Computed values

| Crystal | Case | Method | Remark | Result |
|---|---|---|---|---|
| Si(100)-(2×1):H surface (initially one H per dimer atom) with HF added at a coverage of 0.8 nm⁻² | recoil ejection of F from the surface, T = 0 K, cell area A = 1.18 nm², outward recoil ⊥ surface, outermost F bound to 1 surface Si | r2SCAN molecular dynamics | not checked against measurements | outward kinetic energy left to the F once it has escaped (estimated after a recoil of 7.33 eV) 0.21 eV; outward kinetic energy left to the F once it has escaped (estimated after a recoil of 8.65 eV) 1.83 eV |
| Ge(111) with 100% of its topmost atoms present as Ge–H (one H each) | band of the Ge-H stretch of GeH bonded to three Ge (9 modes per cell), lateral cell size 1.2 nm² | rev-vdW-DF2 | - | mean length of the stretching bonds 1.560 Å |
| bare TiN(100) versus amorphous Al2O3 with 7.2 OH per nm² | initial uptake of bis(ethylbenzene)molybdenum after the inhibitor butanal (100 Pa; a full layer wherever it stays), precursor at 10 Pa | transition-state theory on rev-vdW-DF2//r2SCAN+rVV10 (no better than guessing on published processes) | this method missed its lab check on sticking probabilities; first steps on ideal surfaces, not a film's selectivity; one patch of a glass that a learned potential made; the limits are for a further step that takes 1 s or no time; the slab has a lower form; this approach missed its lab check on selectivity; uptake on Al2O3 is rough; uptake on TiN(100) is rough | lower limit of log10 of the uptake rate on TiN(100) over that on Al2O3 (250 °C) -36.7; lower limit of log10 of the uptake rate on TiN(100) over that on Al2O3 (350 °C) -30.7; upper limit of log10 of the uptake rate on TiN(100) over that on Al2O3 (250 °C) -33.4; upper limit of log10 of the uptake rate on TiN(100) over that on Al2O3 (350 °C) -25.7 |
| CHNH2* → NH2* + CH* on Ru(10-11) | - | harmonic transition-state theory on r2SCAN+rVV10//rev-vdW-DF2 | the same calculation in rev-vdW-DF2 missed its lab check on barriers | log10 of the forward rate constant in s⁻¹ (200 °C) 4.7; log10 of the forward rate constant in s⁻¹ (300 °C) 6.2; log10 of the forward rate constant in s⁻¹ (400 °C) 7.3; log10 of the backward rate constant in s⁻¹ (300 °C, per site at unit coverages) -7.0 |
| CH3O(ad) → HCHO(ad) + H(ad) on β-Mo2N(001) (Mo/N-terminated) | - | harmonic transition-state theory on RPBE//rev-vdW-DF2 | - | log10 of the forward rate constant in s⁻¹ (200 °C) 3.7; log10 of the forward rate constant in s⁻¹ (300 °C) 5.2; log10 of the forward rate constant in s⁻¹ (400 °C) 6.2; log10 of the backward rate constant in s⁻¹ (300 °C, per site at unit coverages) 4.9 |
| Sc(C2H5)Br2(a) → Sc(C2H4)Br2(a) + H(a) on Al3Sc(111)-Al/Sc | - | optB88-vdW//rev-vdW-DF2 | the same calculation in rev-vdW-DF2 missed its lab check; the barrier may be too low, as DFT didn't follow the whole path | activation barrier from the adsorbed reactant 0.81 eV |
| LaF3(0001) | reaction La* + 3 F* + 3 HBr(g) → La vacancy + LaBr3(g) + 3 HF(g) at a top La atom (originally bonded to 9 F), 1.33 nm² cell | rev-vdW-DF2//r2SCAN+rVV10 | r2SCAN+rVV10 missed its lab check on which materials etch | overall reaction energy per atom removed 5.55 eV |
| Hf-O bond breaking by H2O2(aq), without O-O scission, in HfO2 modeled as a Hf(OH)2F-OHf(OH)3 cluster | with 3 extra explicit water molecules and 1 M etchant, route where the new group first attaches to the metal | r2SCAN-D4/SMD//B3LYP-D4 | this method missed its lab check; the metal has fewer neighbors than in many solids, so may react far more easily than its film; the metal may hold too few waters; ωB97M-V's barriers on metals are below measured ones; forms with a further bridge, which can be much lower, were left out | Gibbs energy barrier at 25 °C (largest rise from the reactants or any minimum reached first) 49.2 kJ/mol; log10 of the Eyring rate per bond in s⁻¹ (25 °C, 1 mol/L of etchant) 4.2 |
| non-crystalline In-Ga oxide of metal composition In:Ga = 1:5 | Ga atom (bonded to 5 O at 1.89 to 2.05 Å), defect-free, melt-quenched sample 1 | DFT (r2SCAN) | such values missed their lab check; a learned potential made the glass | quadrupole coupling C_Q of ⁷¹Ga 15.4 MHz; field-gradient asymmetry η 0.23 |
| zinc-blende Si0.5Ge0.5 | diffusion of interstitial Br, an ordered alloy, path: the lowest for long-range travel, charge -1 | DFT (PBEsol) | not checked against measurements | migration barrier 1.25 eV |
| amorphous In2O3 | O atom (bonded to 3 In at 2.01 to 2.10 Å), defect-free, quenched sample 1 | r2SCAN with semicore states | such values missed their lab check; a learned potential made the glass | quadrupole coupling C_Q of ¹⁷O 6.38 MHz |
| Cu2O(100) with 5.6 bridging OH per nm² (a model of copper's native oxide) | reaction O-[C4H12NSi]* + Hf(NMe2)4 → O-Hf(NMe2)3* + [C4H12NSi]NMe2 (Hf(NMe2)4 = tetrakis(dimethylamido)hafnium) at a full inhibitor layer of bis(dimethylamino)dimethylsilane (bound by SiMe2(NMe2)2 + H* → SiC4H12N* + C2H7N; 1.4 per nm²), less one molecule per cell,, 1.43 nm² cell, gas at 10 Pa | transition-state theory on rev-vdW-DF2//r2SCAN+rVV10 | not checked against measurements; with estimated vibrations | log10 of the net rate per site in s⁻¹, ignoring competing reactions (150 °C) -13.8; log10 of the net rate per site in s⁻¹, ignoring competing reactions (250 °C) -12.2; log10 of the net rate per site in s⁻¹, ignoring competing reactions (350 °C) -11.1 |